DFT results

1,2,4-triazole adsorbed on bare TiN(100), undissociated, 0.86 molecules/nm²
functional: r2SCAN+rVV10
remark: this method missed its lab check
electronic adsorption energy ΔE_ads, exothermic negative: -1.14 eV

bare Ru(0001), tricarbonyl(trimethylenemethane)ruthenium adsorbed on a full inhibitor layer of iodoethane (bound by EtI → C2H4* + I* + ½ H2; 2.5 per nm²), 1.57 nm² cell, gas at 10 Pa
functional: transition-state theory on rev-vdW-DF2//r2SCAN+rVV10
remark: not checked against measurements; with estimated vibrations
log₁₀ of the equilibrium fractional surface coverage of the undissociated molecule at 250 °C, reactions excluded: -9.3

(In, Ta)-codoped t-Hf0.5Zr0.5O2 (P42/nmc) with dopants on 6.25% and 6.25% of cation sites, respectively, zero pressure, one Hf14Zr14In2Ta2O64 SQS
functional: r2SCAN+rVV10
effective number of nearest neighbors of Ta: 5.9
average first-shell bond length of Ta: 2.012 Å
effective number of nearest neighbors of O: 3.2
average first-shell bond length of O: 2.129 Å

splitting of chemisorbed SiH3F into adsorbed SiH2F and a hydrogen adatom on Si-terminated NiSi2(111)
functional: harmonic transition-state theory on rev-vdW-DF2
remark: this method missed its lab check on barriers
log10 of the forward rate coefficient in s⁻¹ at 200 °C: 4.7
log10 of the forward rate coefficient in s⁻¹ at 300 °C: 6.0
log10 of the forward rate coefficient in s⁻¹ at 400 °C: 6.8
log10 of the backward rate constant in site⁻¹ s⁻¹ at 300 °C and unit coverages: 0.9
log10 γ at 300 °C, γ = reaction probability per gas-surface collision: -7.0

gas-phase reaction GaF3(C2H4) → GaF3 + C2H4
functional: a collision-limit estimate on r2SCAN-D4//PBE0-D3(BJ)
remark: not checked against measurements
log10 of an upper bound on the high-pressure rate constant in s⁻¹ at 200 °C: 8.4
log10 of an upper bound on the high-pressure rate constant in s⁻¹ at 300 °C: 9.8
log10 of an upper bound on the high-pressure rate constant in s⁻¹ at 400 °C: 10.8

O vacancy near the amorphous Al2O3/amorphous InGaZnO4 interface, 1.4 Å into the amorphous Al2O3 from interface 2, total charge +2, reaction: H in the O vacancy + H on a nearby anion → the vacancy + H2
functional: DFT-HSE06
remark: one path at one site in one model; the end differs between HSE06 and r2SCAN; not checked against measurements
reverse barrier: 0.52 eV

amorphous In-Ga-Zn oxide (In:Ga:Zn = 5:1:3), O atom (bonded to 3 In and 1 Ga at 1.86 to 2.39 Å), defect-free, quenched sample 2
functional: HSE06 on r2SCAN geometries
remark: such values missed their lab check; a learned potential made the glass; the sign means little, as η is near 1
C_Q(¹⁷O): -1.86 MHz

a-InGaZnO4 (6.9 OH/nm²), C atom (in C5HF6O2; bonded to O and 2 C; one of 2 alike) of reacted hexafluoroacetylacetone (enol) (split into C5HF6O2 (on Ga) and H (on O)), surface coverage 0.86 nm⁻²
functional: r2SCAN ΔSCF on r2SCAN+rVV10 geometries
remark: its lab check passed, but had no case like this; one small patch, and a learned potential made the glass; the surface is metastable, as it has a lower form; other products may be lower; less sure, as electrons probably drifted into a level that the hole pulls down
BE(C 1s) relative to E_vac of the surface prior to adsorption (single-line experimental calibration): 292.60 eV

amorphous ternary oxide containing indium and gallium in a mole ratio of 1 to 5, Ga atom (neighbours O at 1.78, 1.84 and 1.87 Å; nearest metal In at 2.67 Å; 2.27 Å from the defect) at an O vacancy holding one H (charge 0; as H on metal; the missing O was bonded to 1 In and 2 Ga; nearest metals In at 1.9 Å, Ga at 2.0 Å, Ga at 2.3 Å, Ga at 3.2 Å and Ga at 3.6 Å)
functional: HSE06 on r2SCAN geometries
remark: a learned potential made the glass; this form is never the stable one in HSE06
s contribution to the local spin moment in the PAW sphere: 0.060 electrons
p-projected spin density integrated over the atomic PAW sphere: 0.093 electrons
nd↑ − nd↓ in the atom's PAW sphere: 0.014 electrons

the reaction SiBr* + H* → HBr* + Si* on Si-terminated C54-TiSi2(111)
functional: RPBE//rev-vdW-DF2
remark: not checked against measurements; the surface itself rearranges
reaction energy at infinite separation of the adsorbed species: 0.92 eV

N dangling bond bonded to two Si and one Ga, close to the interface of Si3N4 on polar Al0.25Ga0.75N faces, 1.4 Å into the amorphous Si3N4 from interface 1, the metal face, (0001), of Al0.25Ga0.75N against Si3N4, total charge 0, reaction: N• + H2 → N-H + H
functional: r2SCAN+rVV10
remark: one path at one site in one model; not checked against measurements
forward reaction barrier: 0.55 eV
reverse barrier: 0.40 eV
reaction energy, ΔE: 0.15 eV

a-Al2O3 (7.2 OH/nm²), Mo(CO)6 adsorbed on a full inhibitor layer of benzotriazole (bound by benzotriazole + OH* → C6H4N3* + H2O; 3.6 per nm²), less one molecule per cell,, lateral cell area: 1.11 nm²
functional: r2SCAN+rVV10
remark: not checked against measurements; includes a rearrangement of the surface; one patch of a glass that a learned potential made; the slab has a lower form
adsorption energy for molecular (undissociated) adsorption, negative if favourable: -0.83 eV

AlSc [No. 221], neutral aluminum vacancy defect, reference state for the removed atom: pure Al
functional: r2SCAN+rVV10 on rescaled r2SCAN geometries
remark: not checked against measurements
defect formation energy: 1.5 eV

solution-phase reaction H2O + SiH3(GeH3) → H2 + GeH2(OH)(SiH3) (solvent: water), undissociated solutes at 1 mol L⁻¹ in pure water, no explicit solvent molecules
functional: DLPNO-CCSD(T)/CBS//B3LYP-D4 plus ωB97M-V/SMD solvation
remark: checked against only a few measurements
ΔrG(25 °C): 9.8 kJ/mol

clean (111) surface of rhodium, Al atom (in CH3AlCl; bonded to C and Cl, and to 3 Rh of the surface) of reacted AlMe2Cl (split into CH3AlCl (on Rh) and CH3 (on Rh)), surface coverage 1.01 nm⁻²
functional: RPBE ΔSCF on r2SCAN+rVV10 geometries
remark: not checked against measurements; other products may be lower
Al 2p3/2 binding energy shift relative to Al bonded to 2 C and Cl in gas-phase AlMe2Cl, with the work function of the adsorbate-free surface added: -2.71 eV

elementary step TiF4* → TiF3* + F* on the Al-terminated (110) surface of γ-TiAl
functional: harmonic transition-state theory on optB88-vdW//rev-vdW-DF2
remark: the same calculation in rev-vdW-DF2 missed its lab check on barriers
log10 of the forward rate coefficient in s⁻¹ at 200 °C: 2.2
log10 of the forward rate coefficient in s⁻¹ at 300 °C: 4.2
log10 of the forward rate coefficient in s⁻¹ at 400 °C: 5.6
log10 of the backward rate constant in site⁻¹ s⁻¹ at 300 °C and unit coverages: 11.0
log10 γ at 300 °C, γ = reaction probability per gas-surface collision: 0.0

gas-phase dissociation Si(OH)2(OMe)2 → Si(OH)2(OMe) + OCH3
functional: r2SCAN-D4//ωB97X-D3(BJ)
remark: not checked against measurements
bond dissociation energy (BDE) at 0 K: 4.95 eV

Zr segregant at the coincidence interface between Cu(111) and β-Si3N4(0001), solute coverage 1 atom per 0.50 nm², 9:1 coincidence cell, 0° rotation, Si3N4 strained -0.3% and -0.3%
functional: RPBE
remark: not checked against measurements; an idealized interface, with no sites tried inside the Si3N4
ΔE_seg for the most stable segregation site, bulk Cu substitutional reference (negative = attractive): -1.29 eV

Pca2₁ HfO2 with 12.5% Fe on cation sites, compensated by vacancies on 3.12% of O sites, σ = 0, Hf28Fe4O62 SQS (one configuration), monodomain, direction 1 = longest axis, direction 3 = +P defined from the fluorite structure
functional: DFT-r2SCAN
remark: not checked against measurements
C44: 77 GPa
C55: 59 GPa
C66: 91 GPa

amorphous In-Ga-Zn oxide (In:Ga:Zn = 1:3:2), O atom (bonded to 1 Ga and 3 Zn at 1.82 to 2.02 Å), defect-free, quenched sample 2
functional: HSE06 on r2SCAN geometries
remark: such values missed their lab check; a learned potential made the glass
C_Q(¹⁷O): -2.96 MHz

Ge (Fd-3m) with Al on 1.56% of the Ge sites (6.8×10²⁰ cm⁻³), periodic array of neutral dopants, at the undoped r2SCAN lattice, no spin-orbit coupling, conduction band edge taken at L
functional: TASK on r2SCAN geometries
remark: not checked against measurements; the band edge that is followed isn't the host's outermost in this method
calculated EC − EV of the undoped host: 0.785 eV

an isolated pair of neutral Zn and Hf atoms, lowest electronic state found, head-on collision, by centre-of-mass energy
functional: scalar-relativistic CCSD(T)
remark: not checked against measurements; lacks spin-orbit coupling, which matters here
distance of closest approach r0 at E = 30 eV: 1.377 Å
distance of closest approach r0 at E = 100 eV: 1.097 Å

the gas-phase dissociative ionization e⁻ + Si2H3 → SiH2Si + H⁺ + 2 e⁻, parent molecule: disilenyl radical
functional: B2GP-PLYP-D3(BJ)//ωB97X-D3(BJ)
remark: not checked against measurements
0 K thermochemical threshold energy: 16.30 eV

tungsten disilicide [No. 139], vacancy-mediated migration of tantalum, W-site substitutional–vacancy pair, vacancy also on the W site
functional: RPBE on r2SCAN geometries
remark: not checked against measurements; a structure wasn't relaxed in its final electronic state; an upper bound; activation energies built on it missed their lab check
migration energy in the (001) plane: 6.61 eV
upper bound on the 3D migration barrier: 9.25 eV
highest saddle-point energy for solute jumps, relative to the most stable solute–vacancy pair: 6.16 eV